[r²SCAN+rVV10] BiIn2P(101) surface (No. 122): γ_surf = 0.68 J/m2
[r2SCAN] BaOs4Sb12 (Im-3), (110) surface: γ_surf = 1.05 J/m2
[r²SCAN+rVV10] Pd3Te4 (C2/m), (20-1) surface: γ_surf = 0.44 J/m2
[r2SCAN] Ca3ZnO4 (R-3c), (11-20) surface: γ_surf = 0.87 J/m2